Formula	Space group	System	Method	Lowest zone-center optical phonon frequency (negative if imaginary) [cm^-1]
Zr2Fe2Al	#71	uniaxially strained by +3% along [100], zero transverse strain	DFT-r2SCAN	128.3